| Crystal | Case | Method | Remark | Charge state with minimum formation energy at the GaN VBM [e] | Lowest-energy charge state with the Fermi level at the GaN CBM [e] |
|---|---|---|---|---|---|
| N vacancy plus H close to the interface between Si3N4 and a polar face of GaN | 5.1 Å into the amorphous Si3N4 from interface 1, the Ga face, (0001), of GaN against Si3N4 | DFT-r2SCAN | one site in one model; shallow levels aren't counted; the passivant doesn't stay bonded at the defect; includes a wider rearrangement of the stack; its rebonding leaves an atom further out short of a bond; its depth differs with its charge | 2 | 1 |